Calculated properties

H-transfer step from adsorbed W(CH3) to the W(110) surface, W(CH3)* → W(CH2)* + H* | RPBE//rev-vdW-DF2 (remark: this method puts whole depositions too far uphill) | ΔEr (each adsorbed species calculated separately) 0.02 eV
Ir_4 cluster on 1L-MoSe2, most stable cluster geometry obtained, surface reaction not included | r2SCAN+rVV10 (remark: this method missed its lab check; rests on an intact structure that is metastable against reacting with the surface) | per-atom dissociation energy of the supported cluster into isolated adatoms 1.36 eV | reaction energy for cluster(N) → cluster(N−1) + isolated adatom, all adsorbed 2.18 eV | splitting energy into 2-atom + 2-atom adsorbed clusters 3.62 eV
Cu(100) with 3.9 F per nm² on its terrace, etch step *CuF + *F → CuF2(g) (the Cu is an adatom, and takes F from the terrace), 1.01 nm² cell | RPBE//r2SCAN+rVV10 (remark: not checked against measurements) | reaction energy to the adsorbed products, before desorption -0.36 eV
gaseous WI5, name: tungsten pentaiodide | r2SCAN-D4//ωB97X-D3(BJ) (remark: not checked against measurements; probably a little low, as the bonds to iodine come out too short) | VEA 2.94 eV | vertical photodetachment energy of the anion 3.21 eV